formula & space group & system & theory & remark & result \\
\hline
LuO2 & P-1 & lattice fixed to that of YO2 & optB88-vdW & - & density of states N(E) averaged over approximately E_F ± 0.2 eV 0.517 states/eV per atom \\
Cd2MnI6 & P-31m & - & DSH & - & net magnetic moment μ 0.56 μB/atom \\
ZrGe2 & P6222 & - & DFT (r2SCAN) & without LO-TO splitting & top zone-centre optical mode 232 cm-1 \\
Cs2AgSbCl6 double perovskite & - & - & HSE06@PBE & - & calculated electronic band gap 2.15 eV \\
AgAlSTe & Cc & - & rev-vdW-DF2 & doubtful & orientationally averaged effective hole mass (harmonic average) 0.352 m_e \\
BaAgZn2Ga & Imm2 & 1 GPa & DFT-PBEsol & without LO-TO splitting & top zone-centre optical mode 182 cm-1 \\
Sr2N2Cl & C2/c & ε_biax = -3% in the (001) plane, all other strains zero & r2SCAN+rVV10 & - & calculated electronic band gap 0.00 eV \\
Hf2W3VC6 & P3m1 & - & PBEsol+DMFT & - & long-time d-shell moment in the paramagnet (maximum over sites) 0.175 μB; largest unscreened (instantaneous) d-shell local moment 1.755 μB; QP mass enhancement 1.058 \\
Rh3Ag2Sb & P-3m1 & - & hybrid DFT (HSE06) & without LO-TO splitting & top zone-centre optical mode 217 cm-1 \\
Ca4SnP & P4/mmm & - & LDA (VWN) & - & calculated electronic band gap 0.00 eV \\
Si2Al & P4/mmm & lattice fixed to that of Ga2Al & SCAN & - & density of states N(E) averaged over approximately E_F ± 0.2 eV 0.491 states/eV per atom \\
CsYTe2 & P-3m1 & - & DFT (r2SCAN) & - & orientationally averaged effective hole mass (harmonic average) 0.380 m_e \\
Nb2WMoC4 & P3m1 & - & PET-OMat-S (machine-learned potential) & - & E_f -0.19 eV/atom \\
Zr2GaN & P63/mmc & - & DFT-PBEsol & - & lowest optical phonon frequency at Γ (imaginary shown as negative) 74.82 cm-1; basal-plane ρ_e-ph at 300 K 24.56 μΩ-cm; ρ_c (phonon-limited, 300 K) 26.91 μΩ-cm; total EPC strength λ 0.348; 300 K electron mean free path 7.752 nm \\
AlBNP & Pmm2 & ε_[001] = +1.2%, uniaxial & DFT-PBEsol & - & average volume per atom 11.1 Å3/atom \\
WSe3 & Im-3 & ε_biax = -3% in the (001) plane, all other strains zero & DFT-PBEsol & - & strain-induced change in total energy 31.17 meV per atom; mean in-plane stress (negative in compression) -8.382 GPa \\